a free-standing (0001) film of 7 cation layers cut from α (corundum, R-3c) Al2O3, indexed on a 4.8 × 4.8 × 13.0 Å cell, 2×2 cell, bare, doped with 1 In for Al per 78 Å² cell, dopants in the middle layers by r2SCAN+rVV10 (remark: not checked against measurements) -> ECN_av(In) 5.7, average nearest-neighbor bond length of In 2.072 Å, average Bader charge of In 1.97 e, mean change in the vectors of bonds distant from the dopant sites 0.01 Å